Calculated properties

Formula & Symmetry & System & Functional & E_surf [J/m^2] \\
\hline
mercury sulfide (HgS) & Pmn2₁ & (100) surface plane, 15.3-Å-thick slab & DFT-PBEsol & 0.01 \\